We ran PBEsol on rutile TiO2 ((100) film at -2% biaxial strain, space group Pnnm, the ideal rutile cell's axes) (remark: the same calculation in PBEsol on the r2SCAN+rVV10 structure missed its lab check) and found that its ε∞ along a is 7.37, its relative permittivity at optical frequencies for E ∥ b is 7.07 and its cc component of the high-frequency dielectric tensor ε∞ is 8.79. We ran PBEsol on rutile TiO2 with 1 Ti replaced by Ga and 1 by V in a supercell of 8 formula units (space group P1, lowest-energy configuration sampled, fully relaxed at zero pressure, a ≤ b in the parent rutile frame) (remark: the same calculation in PBEsol on the r2SCAN+rVV10 structure missed its lab check) and found that its ε∞ along a is 6.55, its relative permittivity at optical frequencies for E ∥ b is 6.65 and its cc component of the high-frequency dielectric tensor ε∞ is 7.81. When perovskite LaScO3 (stress-free, space group Pnma, pseudocubic axes a ≤ b ≤ c) is calculated with LDA (remark: the same calculation in PBEsol on the r2SCAN+rVV10 structure missed its lab check), the ε∞ along a is 5.00, the relative permittivity at optical frequencies for E ∥ b is 5.15 and the cc component of the high-frequency dielectric tensor ε∞ is 5.15. We ran PBEsol on rutile-structured TiO2 with 2 aluminum substituted for titanium and 1 missing oxygen atom per 8 formula units (most stable configuration found, (101)-oriented film pseudomorphic on SnO2, P1 symmetry, axes of the ideal rutile cell) (remark: the same calculation in PBEsol on the r2SCAN+rVV10 structure missed its lab check) and found that its ε∞ along a is 4.96, its relative permittivity at optical frequencies for E ∥ b is 5.02 and its cc component of the high-frequency dielectric tensor ε∞ is 6.18. When perovskite SrHfO3 with 2 Y for Sr and 1 Sr vacancy in 8 formula units (lowest arrangement found, stress-free, space group Pm, pseudocubic axes a ≤ b ≤ c) is calculated with LDA (remark: the same calculation in PBEsol on the r2SCAN+rVV10 structure missed its lab check), the ε∞ along a is 4.41, the relative permittivity at optical frequencies for E ∥ b is 4.44 and the cc component of the high-frequency dielectric tensor ε∞ is 4.53. When the rutile modification of TiO2 ((111) film clamped to the lattice of SnO2, space group Cc, the ideal rutile cell's axes a ≤ b) is calculated with PBEsol on r²SCAN+rVV10 geometries (remark: this method missed its lab check), the ε∞ along a is 6.38, the relative permittivity at optical frequencies for E ∥ b is 6.38 and the cc component of the high-frequency dielectric tensor ε∞ is 8.12. When rutile TiO2 with 1 Ti replaced by Ba and 2 by Ta in a supercell of 8 formula units (lowest-energy configuration found, relaxed to zero stress, space group Cm, parent rutile axes with a ≤ b) is calculated with LDA (remark: the same calculation in PBEsol on the r2SCAN+rVV10 structure missed its lab check; the rutile cell is probably only metastable; the rutile cell is partly reconstructed), the ε∞ along a is 4.83, the relative permittivity at optical frequencies for E ∥ b is 4.83 and the cc component of the high-frequency dielectric tensor ε∞ is 5.63. When perovskite BaTiO3:Mg,Ta (1 Mg_Ti + 2 Ta_Ti per 8 f.u.) (lowest-energy config. found, stress = 0, SG Cm, pseudocubic a ≤ b ≤ c) is calculated with PBEsol (remark: the same calculation in PBEsol on the r2SCAN+rVV10 structure missed its lab check), the ε∞ along a is 5.51, the relative permittivity at optical frequencies for E ∥ b is 5.51 and the cc component of the high-frequency dielectric tensor ε∞ is 5.51. When Si-substituted rutile TiO2 (1 Si_Ti per 8-f.u. cell) (C2/m phase in a (001) film, misfit strain um = 0%, referred to ideal rutile axes a ≤ b) is calculated with LDA (remark: the same calculation in PBEsol on the r2SCAN+rVV10 structure missed its lab check), the ε∞ along a is 6.79, the relative permittivity at optical frequencies for E ∥ b is 6.79 and the cc component of the high-frequency dielectric tensor ε∞ is 8.08. We ran PBEsol on r²SCAN+rVV10 geometries on Ba-substituted perovskite SrTiO3 (3 Ba on Sr sites per 4 formula units) (lowest arrangement found, (001) film at -1% biaxial strain, space group Pm, pseudocubic axes a ≤ b) (remark: this method missed its lab check; functionals give different space groups; for one orientation of the dopants) and found that its ε∞ along a is 6.30, its relative permittivity at optical frequencies for E ∥ b is 6.30 and its cc component of the high-frequency dielectric tensor ε∞ is 5.70. We ran LDA on the perovskite modification of SrZrO3 (pseudomorphic (001) layer, equibiaxial strain -1%, crystal symmetry P21/m, pseudocubic axis convention a ≤ b) (remark: the same calculation in PBEsol on the r2SCAN+rVV10 structure missed its lab check) and found that its ε∞ along a is 4.67, its relative permittivity at optical frequencies for E ∥ b is 4.64 and its cc component of the high-frequency dielectric tensor ε∞ is 4.68. When a (111) SrTiO3/SrHfO3 perovskite SL (3/1 cation-plane sequence, zero-stress P-1 structure, pseudocubic axis convention a ≤ b ≤ c) is calculated with LDA (remark: the same calculation in PBEsol on the r2SCAN+rVV10 structure missed its lab check), the ε∞ along a is 5.76, the relative permittivity at optical frequencies for E ∥ b is 5.73 and the cc component of the high-frequency dielectric tensor ε∞ is 5.79. We ran PBEsol on the perovskite modification of SrTiO3 ((111) film clamped to the lattice of SrMoO3, space group Cc, pseudocubic axes a ≤ b ≤ c) (remark: the same calculation in PBEsol on the r2SCAN+rVV10 structure missed its lab check; functionals give different space groups) and found that its ε∞ along a is 5.91, its relative permittivity at optical frequencies for E ∥ b is 6.00 and its cc component of the high-frequency dielectric tensor ε∞ is 6.04. We ran PBEsol on perovskite BaSnO3 ((110) film at 0% biaxial strain, space group C2/m, pseudocubic axes a ≤ b) (remark: the same calculation in PBEsol on the r2SCAN+rVV10 structure missed its lab check; its symmetry isn't settled; the gap is narrow, which makes responses unsure) and found that its ε∞ along a is 4.98, its relative permittivity at optical frequencies for E ∥ b is 4.98 and its cc component of the high-frequency dielectric tensor ε∞ is 4.99. We ran PBEsol on r²SCAN+rVV10 geometries on rutile TiO2 with 1 Be for Ti and 2 F for O in 8 formula units (lowest arrangement found, stress-free, space group Cm, the ideal rutile cell's axes a ≤ b) (remark: this method missed its lab check) and found that its ε∞ along a is 6.02, its relative permittivity at optical frequencies for E ∥ b is 5.93 and its cc component of the high-frequency dielectric tensor ε∞ is 7.24. When rutile-structured TiO2 with 2 indium substituted for titanium and 1 missing oxygen atom per 12 formula units (minimum-energy configuration among those sampled, fully optimized, Pm symmetry, axes as in undistorted rutile, ordered a ≤ b) is calculated with PBEsol (remark: the same calculation in PBEsol on the r2SCAN+rVV10 structure missed its lab check; the rutile cell can't hold a distortion that may lower it), the ε∞ along a is 6.06, the relative permittivity at optical frequencies for E ∥ b is 6.06 and the cc component of the high-frequency dielectric tensor ε∞ is 6.81.